NaInI2O6 [Pc] (+1.5% isotropic strain within the (001) plane) was studied in DFT-PBEsol, where its longest distance from In to its first shell of neighbours equals 2.212 Å and its strain normal to the (001) plane equals -1.371 %. TiHfCN [P4/mmm] (-1% isotropic strain within the (001) plane) was studied in AM05, where its density of states within about 0.2 eV of the Fermi level equals 0.270 states/eV per atom and its mean Fermi velocity equals 7.142 10⁵ m/s. Sc2InN3 [P-3m1] (-2.4% isotropic strain within the (0001) plane) was studied in PET-MAD-S 1.6 (machine-learned potential), where its volume equals 11.3 Å³/atom. Fe6Co5Ni [Cmmm] (+0.5% biaxial strain in the (001) plane) was studied in DFT-r2SCAN, where its longest distance from Co to its first shell of neighbours equals 2.470 Å and its strain normal to the (001) plane equals -0.539 %. Sn4Ge3 [C2/m] (-1.2% biaxial strain in the (010) plane) was studied in DFT-PBE, where its calculated band gap equals 0.00 eV. Within PET-OMat-S (machine-learned potential), rock-salt LiBr [Fm-3m] (strained +3.6% in shear between [001] and [110]) is found to have an energy relative to the unstrained cell of 1.685 meV/atom and a shear stress of 0.718 GPa. Sb2FeGaO6 [R3] was studied in SevenNet-0 (machine-learned potential), where its lowest optical phonon at the zone centre (negative if imaginary) equals 54.02 cm⁻¹. Within PET-MAD-S 1.6 (machine-learned potential), LiBF4 [P-43m] is found to have a formation energy of -3.14 eV/atom. When LiBF4 (P3121) is measured, the formation enthalpy is -1876 kJ/mol (298 K). SnPdTe2S2 [P2/m] was studied in PET-OMat-S (machine-learned potential), where its formation energy equals -0.20 eV/atom. Ga2In3P3As2 [Imm2] was studied in GFN1-xTB (tight binding), where its shear modulus (Hill average) equals 27.27 GPa and its Young's modulus (Hill average) equals 71.81 GPa. Within DFT-PBE, honeycomb Na2IrO3 (uniaxial strain ∥ [100]: +1.5%) is found to have a magnetic moment of 0.17 μB/atom. Al2B2N3As [Pmm2] (P = 2 GPa) was studied in rVV10, where its longest distance from As to its first shell of neighbours equals 2.012 Å and its change in volume equals -6.283 %. Within DFT-PBE, Li2TaNbO6 [R-3] (strained +2.25% in shear between [11-20] and [1-100]) is found to have a mean distance to the nearest neighbour of 1.994 Å, a shortest distance from Ta to its first shell of neighbours of 1.995 Å and a longest distance from Ta to its first shell of neighbours of 2.007 Å. Within PBE+U, a sheet of CrSBr (+1.2% uniaxial strain in its plane, at right angles to a shortest lattice vector) is found to have a magnetic moment of 1.00 μB/atom. SnGe2Te3 [C2/m] was studied in DFT (LDA) (remark: doubtful: the gap is so narrow that the bands may be crossed or inverted), where its calculated smallest direct gap equals 0.105 eV. MnZnO2 [Cm] was studied in PET-OMat-S (machine-learned potential) (remark: doubtful), where its volume equals 13.3 Å³/atom.